CdBe$_{2}$S$_{2}$Se in C222, orthorhombic / HLE17 / conduction-band effective mass 0.35 mₑ
HgAl$_{4}$As$_{4}$S in R3m, rhombohedral / PBEsol / conduction-band effective mass 0.11 mₑ
monoclinic InAlGa2Se6 (indium aluminum gallium selenide) in Cm / LDA / conduction-band effective mass 0.16 mₑ
InAl$_{3}$BP$_{5}$ in R3m, rhombohedral / PBEsol (remark: doubtful: the gap is so narrow that the bands may be inverted) / conduction-band effective mass 0.19 mₑ
YGaN2 in P-4m2 / PBEsol / conduction-band effective mass 0.22 mₑ
Sr$_{2}$Li$_{2}$SSeF$_{2}$ in P4mm, tetragonal / PBEsol / conduction-band effective mass 0.50 mₑ
Rb$_{2}$Na$_{4}$Ag$_{2}$S$_{3}$O in Pm, monoclinic / HSE06 / conduction-band effective mass 0.52 mₑ
ZnSiN$_{2}$ in I$\bar{4}$2d, tetragonal / HSE06 / conduction-band effective mass 0.36 mₑ